DFT results

| Formula | Space group | Case | measured | Theory | Remark | Bulk modulus [GPa] |
|---|---|---|---|---|---|---|
| BaNi2AsP | Cmme | 2 + 2 superlattice | - | MACE-MPA-0 (machine-learned potential) | - | 65 |
| Al2Ga2P3N | Amm2 | 1 + 1 superlattice | - | PET-OMAD-S (machine-learned potential) | - | 92 |
| Ni$_7$Si$_4$ | P$\bar{6}$m2, No. 187 | - | - | MACE-MPA-0 (machine-learned potential) | - | 180 |
| CaCdCl$_4$ | C2/m, No. 12 | - | - | SevenNet-0+D3(BJ) (machine-learned potential) | - | 21 |
| ordered HgSe$_{0.5}$S$_{0.5}$ | P3m1, No. 156 | - | - | MACE-MPA-0 (machine-learned potential) | - | 43 |
| ordered YNbN$_2$Se$_{0.5}$S$_{0.5}$ | P$\bar{6}$m2, No. 187 | 1 + 1 superlattice | - | PET-MAD-S 1.6 (machine-learned potential) | - | 154 |
| Fe4CoNiPt2 | Pmmm | 1 + 1 superlattice | - | EAM (force field) | - | 168 |
| ordered TiTaSi$_{1.5}$Ge$_{0.5}$ | Pm, No. 6 | - | - | PET-MAD-S 1.6 (machine-learned potential) | - | 147 |
| ordered Hg$_{0.5}$Zn$_{0.5}$Te$_{0.5}$Se$_{0.5}$ | R3m, No. 160 | - | - | SevenNet-l3i5 (machine-learned potential) | - | 38 |
| CuAu-ordered GaAs$_{0.5}$P$_{0.5}$ | - | 1 + 1 superlattice | - | PET-OMat-S+D3(BJ) (machine-learned potential) | - | 75 |
| ZrTiMo2N4 | Pmm2 | 1 + 1 superlattice | - | PET-MAD-S 1.6 (machine-learned potential) | - | 244 |
| ordered InAl$_{0.5}$Ga$_{0.5}$AsBi | Pmm2, No. 25 | 1 + 1 superlattice | - | PET-MAD-S 1.6 (machine-learned potential) | - | 48 |
| SbNbCS | Imm2 | - | - | SevenNet-0 (machine-learned potential) | doubtful: it relaxed to a cell whose proportions differ from the given one's by over 8% | 58 |
| WSeS | P$\bar{6}$m2, No. 187 | 2 + 2 superlattice | - | optB88-vdW | - | 53 |
| Ga2AlBN2As2 | Pc | 2 + 2 superlattice | - | SevenNet-l3i5 (machine-learned potential) | - | 74 |
| ScInGaN$_3$ | Cm, No. 8 | - | - | PET-OMat-S (machine-learned potential) | - | 139 |
| SnMoNi$_6$ | Pmm2, No. 25 | 1 + 1 superlattice | - | PET-OMat-S (machine-learned potential) | - | 193 |
| Nb$_2$Re | Fmmm, No. 69 | - | - | MACE-MPA-0 (machine-learned potential) | - | 266 |
| wurtzite GaAs | - | - | GaAs (cubic, F-43m): bulk modulus = 75 GPa | GFN1-xTB (tight binding) | - | 54 |
| SrNaInHg | P4/mmm, No. 123 | 2 + 2 superlattice | - | PBE | - | 23 |
| InBAl$_2$Sb$_2$AsP | Pm, No. 6 | 2 + 2 superlattice | - | MACE-MPA-0 (machine-learned potential) | - | 64 |
| AlAs | - | - | bulk modulus = 74 GPa (zincblende) | PET-OMAD-S (machine-learned potential) | - | 67 |
| Sn$_2$Si$_2$CGe$_3$ | Pmm2, No. 25 | - | - | MACE-MPA-0 (machine-learned potential) | - | 57 |
| alpha-BeCl$_2$ | Ibam, No. 72 | - | - | SevenNet-0+D3(BJ) (machine-learned potential) | - | 10 |